Computed values

Formula & Symmetry & Case & experiment & Method & Computed minimum vertical band gap [eV] \\
\hline
C16H11ClO & P1 & biaxial ε_∥ = -0.5%, (001) plane & - & CAM-B3LYP & 5.775 \\
GaNF & C2/m & - & - & optB86b-vdW & 3.173 \\
C40 chromium disilicide & P6_222 & ε_[11-20] = +2%, uniaxial & unstrained CrSi2 (P6222): smallest direct gap 0.67 eV (optical absorption) & r²SCAN50 & 4.376 \\
HfZrO4 (HZO) & Pmmn & - & - & DFT-PBEsol & 4.183 \\